According to RPBE + dilute-defect thermodynamics, Si on Lu's site in LuSi (Cmcm) (remark: not checked against measurements) has an effective (Arrhenius) formation energy at 300 °C (stoichiometric crystal) of 2.46 eV, an effective (Arrhenius) formation energy at 300 °C (0.2 at.% excess Lu) of 6.17 eV and an effective (Arrhenius) formation energy at 300 °C (0.2 at.% excess Si) of 0.00 eV.
At the ωB97M-V//ωB97X-D3(BJ) level, the gas-phase dissociation YH(OMe)2⁻ → Y(OMe)2 + H⁻ (remark: not checked against measurements) shows a dissociation energy at 0 K of 2.68 eV.
According to optB88-vdW on rev-vdW-DF2 geometries, an ordered monolayer of the thiol C8H18S (R-SH → RS* + H*, R = octyl, H* on a surface anion) on bare α-Al2O3(0001) (remark: this kind of calculation missed its lab check) has a packing density with the lowest energy per molecule (out of 2.56, 3.41 and 5.11) of 2.56 molecules/nm².
At the transition-state theory on ωB97M-V//r²SCAN+rVV10 level, MoO2Cl2 adsorbed on a full inhibitor layer of trimethoxy(propyl)silane (bound by Si(nPr)(OMe)3 + H* → SiC5H13O2* + CH4O; 2.3 per nm²), less one molecule per cell, on hydroxylated monoclinic ZrO<sub>2</sub>(-111) facet bearing 4.5 bridging OH groups per square nanometer (1.33 nm² cell, gas at 10 Pa) (remark: not checked against measurements; with estimated vibrations) shows a log10 of the equilibrium fractional coverage by the intact molecule, ignoring reactions (400 °C) of 0.0.
At the r²SCAN+rVV10 level, the band of the antisymmetric Si-Cl stretch of Cl bonded to Si (one mode per cell) at the reacting site after the step SiH2Cl2(g) → SiHCl2* + H* (at the two atoms of one dimer (bare Si and bare Si)) on clean Si(001)-2×1 (2.4 nm² cell) (remark: the product may have lower forms) shows a mean length of the stretching bonds of 2.052 Å and a Cartesian force constant between the bond's two atoms (along the bond) of 14.7 eV/Å².
At the LAK with a full core hole on r²SCAN geometries level, an O atom (neighbours Ga at 1.86 Å (which has 4 O), Zn at 1.94 Å (4 O), In at 2.21 Å (5 O); 2.61 Å from the defect) at an O vacancy (charge +2; the missing O was bonded to 2 In and 2 Zn; nearest metals Zn at 2.4 Å, In at 2.4 Å, In at 2.4 Å, Zn at 2.9 Å and Zn at 3.4 Å) in amorphous phase of In-Ga-Zn-O with 1:1:4 cation stoichiometry (1 eV broadening, energy scale calibrated to ZnO's measured peak) (remark: such values missed their lab check; a learned potential made the glass) shows an onset of the O K-edge absorption (where the cross-section reaches 0.25 Mb) of 531.86 eV, a centroid of the O K-edge absorption (over 528 to 548 eV) of 538.05 eV, a peak energy of the O K-edge absorption (1st of 2 peaks) of 534.7 eV and a peak energy of the O K-edge absorption (2nd of 2 peaks) of 544.6 eV.
At the ωB97M-V/SMD//B3LYP-D4 level, the second transition state in the aqueous cleavage of the Si-C bond of Si(OH)2F-CH3 (a cluster model of a low-k organosilicate) by acid hydrolysis with H3O⁺ (3 further explicit waters, etchant at 1 mol/L, associative path; at this point: Si-C breaks and 2 H transfers) shows a Si-C Wiberg bond order (bond to the leaving group) of 0.45, an intrinsic atomic orbital charge on the central Si of 1.90 e and an intrinsic atomic orbital charge on the leaving C of -0.90 e.
At the rev-vdW-DF2//r²SCAN+rVV10 level, adsorption structure of PH<sub>3</sub> on bare, non-hydroxylated α-MoO<sub>3</sub>(010) (coverage 0.77 per nm², intact) (remark: not checked against measurements) shows an adsorption energy (negative if bound) of -0.61 eV.